{"formula": "gas-phase dissociative electron attachment e⁻ + BHEt2 → BHEt + C2H5⁻", "xc": "PBE0-D3(BJ)//ωB97X-D3(BJ)", "remark": "not checked against measurements", "0 K thermochemical threshold energy [eV]": 4.54}
{"formula": "gas-phase dissociative ionization e⁻ + OSiMe3 → Si(O)Me2⁺ + CH3 + 2 e⁻", "case": "parent molecule: trimethylsiloxyl radical", "xc": "CCSD(T)//ωB97X-D3(BJ)", "remark": "not checked against measurements", "0 K thermochemical threshold energy [eV]": 10.57}
{"formula": "gas-phase dipolar dissociation e⁻ + TaBr → Ta⁺ + Br⁻ + e⁻", "xc": "ωB97M-V//ωB97X-D3(BJ)", "remark": "not checked against measurements; includes a large, rough spin-orbit shift; a ground state's spin is unsure; an atom's spin-orbit lowering may be too small", "0 K thermochemical threshold energy [eV]": 7.97}
{"formula": "gas-phase dissociative electron attachment e⁻ + Al(vinyl)Cl2 → Al(vinyl)Cl + Cl⁻", "xc": "B2GP-PLYP-D3(BJ)//ωB97X-D3(BJ)", "remark": "not checked against measurements", "0 K thermochemical threshold energy [eV]": 1.56}